Calculated properties

Q: What does PBEsol give for a (100) film of SrCuO2 (about 9 Å thick, with Ni for the outermost Cu)?
A: The density of states within about 0.2 eV of the Fermi level is 0.399 states/eV per atom, the spin polarisation near the Fermi level is -39.67 % and the largest spin moment on one atom is 0.543 μB.

Q: What does PBEsol give for the (0001) surface plane of Sc3S2 (scandium sulfide) (space group R-3c, #167) (8.8 Å film)?
A: The work function is 4.11 eV.

Task: estimate the PBEsol+DMFT result for L12 FeNi3 (space group Pm-3m, #221).
Answer: largest lasting moment of a d shell in the paramagnet 2.527 μB and largest instantaneous moment of a d shell 2.750 μB

Task: estimate the BLYP result for the point defect Zn_Pd (site 4 of 4) in Nb2Pd9In intermetallic (space group P4/mmm, #123) (1 in 18) (remark: doubtful: it includes the strain energy of another functional's geometry).
Answer: substitution energy 0.39 eV

Q: What does SevenNet-l3i5 (machine-learned potential) give for Y6RuGa2 intermetallic (space group P-62m, #189)?
A: The elastic constant C44 is 16.64 GPa, the Poisson's ratio (Hill average) is 0.402, the longitudinal speed of sound in a polycrystal is 3.859 km/s, the transverse speed of sound in a polycrystal is 1.562 km/s and the elastic Debye temperature is 177.7 K.

Task: estimate the vdW-DF-cx result for a neutral P-on-Ge antisite in CaRh2GeP (space group I4mm) (25-atom cell).
Answer: density of states within about 0.4 eV of the Fermi level 0.529 states/eV per atom

Task: estimate the rev-vdW-DF2 result for the neutral point defect v_Nb in NbV2Ga2 intermetallic (space group C2/m, #12) (30-atom cell, from the pure elements) (remark: doubtful: it includes the strain energy of another functional's geometry).
Answer: defect formation energy 2.15 eV

Q: What does PBEsol give for xenotime HoPO4?
A: The lattice constant a is 6.903 Å, the lattice constant c is 5.993 Å, the density is 6.046 g/cm³, the mean distance to the nearest neighbour is 1.675 Å and the shortest distance between two atoms is 1.549 Å.
As measured, it has a = 6.882, c = 6.025 Å (tetragonal).

Task: estimate the PBEsol result for the point defect Mo_Nb in Nb2Ni intermetallic (space group I4/mcm, #140) (1 in 16).
Answer: substitution energy 0.31 eV

Q: What does BEEF-vdW give for the (100) surface plane of Cd4HgTe5 (cadmium mercury telluride) (space group I-4m2, #119) (9.2 Å film)?
A: The electron affinity is 4.27 eV.

Task: estimate the PBEsol result for a thin film exposing the (110) face of NbCu2 intermetallic (about 10 Å thick ({100} on the underlying cubic axes), with Co for the outermost Cu).
Answer: density of states within about 0.2 eV of the Fermi level 0.943 states/eV per atom

Task: estimate the PET-OMat-S (machine-learned potential) result for the (010) surface of CaAl2O4 (space group P21/m) (5.7 Å film).
Answer: surface energy 0.93 J/m2

Q: What does r²SCAN+SOC give for Ti4IrRh intermetallic (space group P4/mmm, #123)?
A: The energy of formation is -0.73 eV/atom.

Task: estimate the PET-OMat-S (machine-learned potential) result for Cr substituting for Al in Ti3AlC (space group R-3m) (1 in 7).
Answer: substitution energy 2.23 eV

Q: What does HSE06 give for the point defect Au_Ga (5-fold site) in La2Cu4Ga3Sn intermetallic (space group C222, #21) (1 in 9)?
A: The substitution energy is 0.27 eV.

Q: What does MACE-MPA-0 (machine-learned potential) give for the point defect Ge_Sb (site 2 of 2) in AlGaPSb (space group Pm, #6) (1 in 8)?
A: The substitution energy is 0.46 eV.

Q: What does PBEsol give for the (10-10) surface of La3Ir2PtSn3 (space group P-62m) (13.0 Å film)?
A: The work function is 2.83 eV.

Task: estimate the PBEsol result for Ca3In3Sn2 intermetallic (space group Cmcm, #63).
Answer: elastic Debye temperature 203.8 K

Q: What does r2SCAN give for the point defect La_Y in Ba2YPdO6 (barium yttrium palladium oxide) (space group Fm-3m, #225) (1 in 4)?
A: The density of states within about 0.4 eV of the Fermi level is 0.781 states/eV per atom.

Task: estimate the vdW-DF2 result for the neutral point defect Ir_Zn (14-fold site) in Y5IrZn4 intermetallic (space group P4/mmm, #123) (40-atom cell, from the pure elements) (remark: doubtful: it includes the strain energy of another functional's geometry).
Answer: defect formation energy -1.65 eV

Q: What does PBEsol give for the (001) surface plane of ScAu3 intermetallic (space group Pmmn, #59) (14.9 Å film)?
A: The surface energy is 1.25 J/m2.

Task: estimate the HSEsol result for the (11-20) surface of LaFe (space group R-3m) (5.9 Å film).
Answer: density of states within about 0.2 eV of the Fermi level 0.650 states/eV per atom and spin polarisation near the Fermi level -25.94 %

Task: estimate the HSE06 result for a neutral C vacancy (site 1 of 2) in ZrTi5C6 (space group C2/m) (36-atom cell, from the pure elements) (remark: doubtful: it includes the strain energy of another functional's geometry).
Answer: defect formation energy 0.77 eV

Q: What does PBEsol+D3 give for K2TeBr4 (space group I4/mmm, #139)?
A: The shear modulus (Hill average) is 7.15 GPa, the Young's modulus (Hill average) is 18.23 GPa, the elastic constant C11 is 37.40 GPa, the elastic constant C12 is 9.37 GPa, the elastic constant C13 is 5.08 GPa and the elastic constant C33 is 17.16 GPa.

Q: What does B1WC give for CsLiHgSe2 (cesium lithium mercury selenide) (space group Cmme, #67)?
A: The computed widest gap near the Fermi level is 3.005 eV and the computed gap between filled and empty levels is 3.005 eV.

Q: What does HSE06 give for MgLaAu4Zn2 (space group R-3m)?
A: The computed band gap is 0.00 eV.

Q: What does MACE-MPA-0+D3(BJ) (machine-learned potential) give for the neutral point defect V_Cd (next to 1 Se and 3 Te) in Cd5SSeTe3 (space group Cm, #8) (30-atom cell, from the pure elements)?
A: The defect formation energy is 1.77 eV.

Task: estimate the LDA result for a neutral B interstitial in TaTi2C2Si (space group P-3m1) (48-atom cell, from the pure elements) (remark: doubtful: it includes the strain energy of another functional's geometry).
Answer: defect formation energy 0.84 eV

Q: What does PBEsol give for SmTlSe2 (samarium thallium selenide) (space group R-3m, #166)?
A: The net moment is 1.27 μB/atom.

Task: estimate the PBEsol result for the point defect Mn_Ag in AgInSe2 (silver indium selenide) (space group R-3m, #166) (25% Mn) (remark: doubtful: the moment doesn't fit the electron count, so bands are partly filled on this k-mesh).
Answer: density of states within about 0.4 eV of the Fermi level 0.297 states/eV per atom, spin polarisation near the Fermi level -0.83 %, net spin moment of the cell 4.608 μB and largest spin moment on one atom 4.194 μB

Task: estimate the LDA result for the (010) surface plane of SrRu2Ge2 (strontium ruthenium germanide) (space group Fddd, #70) (7.8 Å film) (remark: doubtful: it includes the strain energy of another functional's geometry).
Answer: surface energy 1.80 J/m2

Task: estimate the HSE06 result for CaMg2Ir (space group Cmcm).
Answer: density of states within about 0.4 eV of the Fermi level 0.348 states/eV per atom